{"formula": "β-gallia", "case": "Pt at the Ga position (Pt_Ga), charge 0, spin 1/2, on the Ga site with 6 O at a mean 2.00 Å, about C1 symmetry, nucleus: Pt with 6 O at 2.01 to 2.29 Å, part of the defect and with the most spin", "xc": "HSE06", "remark": "transition-metal guests' couplings missed their lab check; the orbital term is left out, and may be large", "¹⁹⁵Pt dipolar hyperfine constant A_dip (A∥ = A_iso + 2A_dip) [MHz]": 249}